* Ti in Im-3m, cubic: r2SCAN density of electronic states g(E) within roughly 0.2 eV on either side of the Fermi level 2.213 states/eV per atom, mean Fermi speed 3.016 10⁵ m/s
* TaWC in P3m1, trigonal, at the lattice parameters of HfWC: rev-vdW-DF2 density of electronic states g(E) within roughly 0.2 eV on either side of the Fermi level 0.363 states/eV per atom, mean Fermi speed 6.532 10⁵ m/s
* VNbO4 in Cmmm, orthorhombic: PBEsol density of electronic states g(E) within roughly 0.2 eV on either side of the Fermi level 0.564 states/eV per atom, DOS spin polarization near E_F 82.54 %, maximum site-projected spin moment 1.482 μB
* Ni3In2Bi2 in C2/m, monoclinic, +4.5% biaxial strain in (100), no Poisson relaxation: optB88-vdW density of electronic states g(E) within roughly 0.2 eV on either side of the Fermi level 0.624 states/eV per atom
* WC-type TaC in P-6m2, hexagonal: PBEsol density of electronic states g(E) within roughly 0.2 eV on either side of the Fermi level 0.843 states/eV per atom, mean Fermi speed 3.632 10⁵ m/s
* ZrMoO4F2 in Pmmm, orthorhombic: r2SCAN density of electronic states g(E) within roughly 0.2 eV on either side of the Fermi level 0.191 states/eV per atom
* tetragonal rutile VO2: r2SCAN density of electronic states g(E) within roughly 0.2 eV on either side of the Fermi level 0.435 states/eV per atom, DOS spin polarization near E_F 100 %, maximum site-projected spin moment 1.106 μB
* rock-salt InN in Fm-3m, cubic: rev-vdW-DF2 (remark: doubtful) density of electronic states g(E) within roughly 0.2 eV on either side of the Fermi level 0.028 states/eV per atom
* MoAg in Cmmm, orthorhombic, -3% uniaxial deformation along [100]: PBEsol density of electronic states g(E) within roughly 0.2 eV on either side of the Fermi level 0.665 states/eV per atom, mean Fermi speed 5.627 10⁵ m/s
* ZrTiSi2 in P2_1/m, monoclinic: PBEsol density of electronic states g(E) within roughly 0.2 eV on either side of the Fermi level 0.312 states/eV per atom
* Hf2Zr3N5 in R-3m, -0.5% uniaxial strain along [010]: r2SCAN density of electronic states g(E) within roughly 0.2 eV on either side of the Fermi level 0.312 states/eV per atom, elastic strain energy 0.382 meV per atom, uniaxial stress (+ tensile, − compressive) -1.914 GPa
* Cd3Ge in Fm-3m, cubic: RPBE (remark: doubtful) density of electronic states g(E) within roughly 0.2 eV on either side of the Fermi level 0.359 states/eV per atom, mean Fermi speed 8.095 10⁵ m/s